Computed values

Formula, Case, Method, Remark, Result
"aqueous oxidation of the Si-Si bond of Si(OH)-Si at a corner of a ten-atom cage cut from silicon and capped with H, as on a (111) face (a cluster model of silicon) by peracetic acid with HF", "stepwise oxidation mechanism, with 3 additional explicit waters, etchant as a preformed complex at 1 M", ωB97M-V/C-PCM//B3LYP-D4, this method missed its lab check; the change with temperature is unreliable, "log10 k (Eyring, per bond, k in s⁻¹, 80 °C, 1 M preassociated etchant) -2.6"
CHCCCHCCO on Ir(100), -, optB88-vdW//rev-vdW-DF2, the same calculation in rev-vdW-DF2 missed its lab check, formation energy w.r.t. CH4(g) + H2O(g) + H2(g) 6.47 eV
amorphous 2:1:3 indium-gallium-zinc oxide, "Zn atom (neighbours O at 1.91, 1.92 and 2.09 Å; H at 1.67 Å; nearest metal Zn at 2.69 Å; 1.67 Å from the defect) at interstitial H (charge -1; as H on metal; nearest metals Zn at 1.7 Å, Zn at 1.7 Å, Zn at 2.5 Å, Zn at 2.7 Å and In at 3.0 Å)", HSE06 ΔSCF on r²SCAN geometries, "not checked against measurements; a learned potential made the glass; usually not the lowest form at this charge; includes a lasting rearrangement of the glass; without the cell's charged background, about 0.2 eV higher per unit of positive charge", Zn 2p core-level shift (CLS) from the mean Zn binding energy in the pristine film 0.21 eV
diamond (Fd-3m) with In on 3.12% of the C sites (5.5×10²¹ cm⁻³), "periodic array of neutral dopants, at the undoped r2SCAN lattice, no spin-orbit coupling", r2SCAN, not checked against measurements; its carriers are neither clearly free nor bound; the valence band edge is ill-defined, "theoretical band centre of the In p gap band above the VBM 0.42 eV; theoretical indium p gap-level bottom, from the VBM 0.04 eV; theoretical indium p gap-level top above the VBM 0.85 eV; degree of filling of the indium p level in the forbidden gap 100 %; share on In of the In p level in the gap 28 %"